Simulation summary

Crystal; System; Theory; Remark; Result
H-terminated 4H-SiC(000-1) (one H per surface C); "surface Si atom (bonded to 4 C; 0.6 Å below the surface's top heavy atom; one of 12 alike)"; r2SCAN+rVV10; -; "shortest bond length Si-C 1.87 Å; longest bond length Si-C 1.89 Å"
gaseous (hexafluoroacetylacetonato)(vinyltrimethylsilane)copper (Cu(hfac)(vtms)); Si atom (bonded to 4 C), isolated gas-phase molecule; r2SCAN+rVV10; -; "shortest bond length Si-C 1.86 Å; longest bond length Si-C 1.88 Å"
clean (10-10)-oriented AlN surface; "Si atom (in C4H12NSi; bonded to 2 C and N, and to N of the surface) of reacted SiMe2(NMe2)2 (split into C4H12NSi (on Al and N) and C2H6N (on Al)), adsorbed at an areal density of 1.08/nm²"; r2SCAN+rVV10; other products may be lower; "shortest bond length Si-C 1.86 Å; longest bond length Si-C 1.87 Å; bond length Si-N 1.90 Å; bond length Si-N (to the surface) 1.76 Å; height above the adsorbate-free surface's top heavy atom 1.9 Å"
p(2×2) asymmetric-dimer reconstruction of clean Si(100); "Si atom (in C3H9Si; bonded to 3 C, and to Si of the surface) of reacted SiMe3(NHSiMe3) (split into C3H9Si (on Si) and C3H10NSi (on Si)), adsorbed at an areal density of 0.85/nm²"; r2SCAN+rVV10; other products may be lower; "shortest bond length Si-C 1.87 Å; longest bond length Si-C 1.88 Å; bond length Si-Si (to the surface) 2.36 Å; height above the adsorbate-free surface's top heavy atom 1.9 Å"
hydroxylated rutile SnO2(110), with 4.7 terminal OH and 4.7 bridging OH per nm²; "Si atom (in C3H9Si; bonded to 3 C, and to O of the surface) of the adsorbed product of the step O-H* + SiMe3(NMe2) → O-SiMe3* + HNMe2, adsorbed at an areal density of 0.78/nm²"; r2SCAN+rVV10; the product may have lower forms; "shortest bond length Si-C 1.86 Å; longest bond length Si-C 1.88 Å; bond length Si-O (to the surface) 1.66 Å; height above the adsorbate-free surface's top heavy atom 1.6 Å"
Mo(110) surface with a 1/2 ML (2×1) oxygen overlayer in threefold sites; Si atom (bonded to 3 C and Cl) of intact adsorbed SiMe3Cl, adsorbed at an areal density of 0.89/nm²; r2SCAN+rVV10; at best metastable, as a reacted form is lower; "shortest bond length Si-C 1.85 Å; longest bond length Si-C 1.86 Å; bond length Si-Cl 2.15 Å; height above the adsorbate-free surface's top heavy atom 3.0 Å"
pristine monoclinic HfO2(-111); "Si atom (in C3H9Si; bonded to 3 C, and to O of the surface) of the adsorbed product of the step SiMe3Cl → SiMe3* + Cl*, adsorbed at an areal density of 0.76/nm²"; r2SCAN+rVV10; the product may have lower forms; "shortest bond length Si-C 1.85 Å; longest bond length Si-C 1.87 Å; bond length Si-O (to the surface) 1.67 Å; height above the adsorbate-free surface's top heavy atom 1.7 Å"
bare Ru(0001); "Si atom (in C3H9Si; bonded to 3 C, and to Ru of the surface) of the adsorbed product of the step SiMe3(NMe2) → SiMe3* + NMe2*, coverage 0.99 per nm²"; r2SCAN+rVV10; the product may have lower forms; "shortest bond length Si-C 1.89 Å; longest bond length Si-C 1.90 Å; bond length Si-Ru (to the surface) 2.44 Å; height above the adsorbate-free surface's top heavy atom 2.4 Å"
hydroxylated anatase TiO2(001) surface (4.7 terminal OH/nm²); "Si atom (in C5H16NSi, which has no bond to the surface; bonded to 3 C and N) of reacted SiMe3(NMe2) (turned into C5H16NSi (with H from the slab, with no bond to the surface)), adsorbed at an areal density of 0.78/nm²"; r2SCAN+rVV10; "the real surface's full reconstruction is left out; other products may be lower"; "shortest bond length Si-C 1.85 Å; longest bond length Si-C 1.86 Å; bond length Si-N 1.85 Å; height above the adsorbate-free surface's top heavy atom 3.0 Å"
pristine (0001) facet of hexagonal-phase La2O3; "Si atom (in C3H9Si; bonded to 3 C, and to O of the surface) of the adsorbed product of the step SiMe3(NMe2) → SiMe3* + NMe2*, adsorbed at an areal density of 0.83/nm²"; r2SCAN+rVV10; the product may have lower forms; "shortest bond length Si-C 1.86 Å; longest bond length Si-C 1.87 Å; bond length Si-O (to the surface) 1.65 Å; height above the adsorbate-free surface's top heavy atom 2.2 Å"
zinc-blende ZnS(110), with one H2S for each top Zn, a third of them split into SH and H; "Si atom (in C3H9Si; bonded to 3 C, and to S of the surface) of the adsorbed product of the step S-H* + SiMe3(NMe2) → S-SiMe3* + HNMe2, adsorbed at an areal density of 0.82/nm²"; r2SCAN+rVV10; "the surface is metastable, as it has a lower form; the product may have lower forms"; "shortest bond length Si-C 1.85 Å; longest bond length Si-C 1.86 Å; bond length Si-S (to the surface) 2.22 Å; height above the adsorbate-free surface's top heavy atom 1.8 Å"
dehydrated a-SiO2 surface carrying free OH groups (1.4 per nm²) alongside strained, exposed Si atoms; Si atom (bonded to 3 C and N) of intact adsorbed SiMe3(NEt2), adsorbed at an areal density of 0.69/nm²; r2SCAN+rVV10; "one small patch, and a learned potential made the glass; the surface is metastable, as it has a lower form"; "shortest bond length Si-C 1.85 Å; longest bond length Si-C 1.87 Å; bond length Si-N 1.87 Å; height above the adsorbate-free surface's top heavy atom 1.0 Å"